First-principles data

When one CO2 molecule in densified vitreous SiO2 (at one cell's lowest site, centred 2.53 Å from the nearest atom of the undisturbed glass, closest contact C to O 2.66 Å, at rest) is calculated with r2SCAN+rVV10 (remark: the glass is a bond-switching model), the net Bader charge on the molecule is -0.03 e, the maximum intramolecular bond length d_max is 1.170 Å, the largest atomic displacement u_max (glass atoms only) is 0.28 Å and the strain energy E_strain of the host glass is 0.12 eV.